We ran PBEsol on monoclinic NaPSe<sub>3</sub> [No. 12] and found that its volume per atom is 25 Å^3/atom.
When monoclinic In<sub>2</sub>GaAlTe<sub>4</sub> [No. 5] is calculated with PBEsol, the volume per atom is 32 Å^3/atom.